Simulation summary

| compound | case | theory | interatomic distance R(Ru-Cl) for the bond cleaved during the reaction [Å] | Ru-Cl MBO (bond broken on reaction) | interatomic distance R(H-Si) for the bond cleaved during the reaction [Å] | H-Si MBO (bond broken on reaction) | Ru–Si separation for the bond created by the reaction [Å] | Ru-Si MBO (bond formed on reaction) |
|---|---|---|---|---|---|---|---|---|
| the reactant complex of the gas-phase silylation RuCl2(CO)3 + SiH4 → Ru(SiH3)Cl(CO)3 + HCl | singlet | ωB97X-D3(BJ) | 2.37 | 0.88 | 1.57 | 0.56 | 2.83 | 0.26 |